Simulation summary

Task: estimate the MACE-MPA-0+D3(BJ) (machine-learned potential) result for RbK2OsO4 in I-4m2.
Answer: lowest optical phonon at the zone centre (negative if imaginary) 70.31 cm⁻¹

Task: estimate the r2SCAN meta-GGA result for N_O (next to 1 Cd and 3 Zn) in ordered Cd0.2Zn0.8O in I-4 (sublattice concentration 1/15).
Answer: substitution energy 4.65 eV

Task: estimate the r2SCAN+rVV10 result for a (11-20)-oriented surface of BaCo2F6 in P-31m (film 5.3 angstroms in thickness).
Answer: ionization energy 5.41 eV

Q: What does HSE06 hybrid DFT give for a (100)-oriented surface of Nb5Bi in Cmmm (film 6.9 angstroms in thickness)?
A: The work function is 4.49 eV.

Q: What does r2SCAN meta-GGA give for neutral H_i in ordered PbS0.625Se0.375 in P-1 (32-atom supercell)?
A: The largest shift of a host atom is 0.359 Å.

Q: What does r2SCAN+D3(BJ) give for Al2Te5 in I4/m?
A: The formation energy is -0.38 eV per atom.

Q: What does r2SCAN+rVV10 give for neutral V_Si (next to 3 Ge, 2 Mo, 2 Si and 3 W) in W2MoGe3Si3 in Cm (supercell size: 27 atoms, reference: pure elements) (remark: doubtful: it includes the strain energy of another functional's geometry)?
A: The formation energy is 2.45 eV.

Task: estimate the evGW@r2SCAN result for La4Cu4O4SSe3 in P4mm.
Answer: calculated widest gap near the Fermi level 2.828 eV and calculated gap between filled and empty levels 2.828 eV

Task: estimate the DFT (PBEsol) result for neutral Co_Cu in La2CoCuO6 in R-3 (40-atom supercell) (remark: doubtful).
Answer: net spin moment of the cell 9.109 μB and largest spin moment on one atom 1.845 μB

Q: What does MACE-MPA-0 (machine-learned potential) give for Y6Ga2Al in P-62m?
A: The elastic constant C44 is 39.74 GPa, the Poisson's ratio (Hill average) is 0.341, the longitudinal speed of sound in a polycrystal is 3.941 km/s, the transverse speed of sound in a polycrystal is 1.936 km/s and the elastic Debye temperature is 215.9 K.

Q: What does PET-MAD-S 1.6 (machine-learned potential) give for Hg6Zn5CdSe4Te8 in Fmm2?
A: The volume is 30.3 Å³ per atom.

Q: What does r2SCAN meta-GGA give for Gd_Mo in VMoO5 (vanadyl molybdate) in P4/n (sublattice concentration 1/4)?
A: The spin polarisation near the Fermi level is 41.63 %, the net spin moment of the cell is 7.929 μB and the largest spin moment on one atom is 6.759 μB.

Q: What does r2SCAN meta-GGA give for neutral V_H (site 1 of 2) in AgH2SO5 in P-1 (supercell size: 36 atoms, reference: pure elements) (remark: doubtful)?
A: The formation energy is 2.02 eV.

Q: What does HSE06 hybrid DFT give for Sc5Sb4Bi in Immm?
A: The density of states within about 0.4 eV of the Fermi level is 0.128 states/eV per atom.

Task: estimate the HSE06 hybrid DFT result for a neutral In vacancy in InGa3NAs3 in Pm (32-atom cell).
Answer: density of states within about 0.4 eV of the Fermi level 0.207 states/eV per atom

Q: What does r2SCAN meta-GGA give for Fe_Ni in CoNiAl6 in P-6m2 (sublattice concentration 1/4)?
A: The substitution energy is -0.22 eV.